| Compound | Symmetry | Functional | Remark | Formation energy [eV/atom] |
|---|---|---|---|---|
| Rb2GeBr2I2 | #139 | WC | - | -1.54 |
| C10H6Br2AgI4N2 | #2 | PBEsol+D3(BJ) | doubtful: it includes the strain energy of another functional's geometry | -0.02 |
| AsSeCl | #11 | r2SCAN+D3(BJ) | - | -0.42 |
| Cr5Mo3 | #123 | LAK | doubtful: it includes the strain energy of another functional's geometry | 0.46 |
| PdCo4Fe | #156 | GGA-PBEsol | - | 0.08 |
| Cu2CaGeSe4 | #82 | SCAN | - | -0.64 |
| ZrTaGeSn | #156 | PET-MAD-S 1.6 (machine-learned potential) | - | -0.33 |
| Sc6CN2 | C2/m | vdW-DF3-opt1 | - | -1.19 |
| AlIn5P5Sb | #25 | GGA-PBEsol | - | -0.20 |
| Ni5Ag4 | #139 | r²SCAN | - | 0.12 |
| Sc3PO2 | #15 | GGA-PBEsol | - | -2.42 |
| Co2TaB4 | #71 | WC | doubtful: it includes the strain energy of another functional's geometry | -0.57 |